Task: estimate the result of a mean-field microkinetic model on RPBE//rev-vdW-DF2 (worse than guessing on published processes) for Cu(acac)2/NH₃ thermal ALD of Cu on the Cu(111) substrate with an extra H₂ step ending each cycle (doses: 10 Pa for 2 s then 100 Pa for 10 s then 100 Pa for 10 s, with 5 s purges, acac: acetylacetonate) (remark: this model missed its lab check; the precursor already loosens a ligand as it lands; the model has no sink for the precursor's carbon, so any that stays limits growth; no growth of Cu; that may be false, as this functional puts deposition too far uphill).
Answer: net Cu deposition per ALD cycle at 100 °C 0.00 atoms/nm², net Cu deposition per ALD cycle at 200 °C 0.00 atoms/nm², net Cu deposition per ALD cycle at 300 °C 0.00 atoms/nm² and net Cu deposition per ALD cycle at 400 °C 0.00 atoms/nm²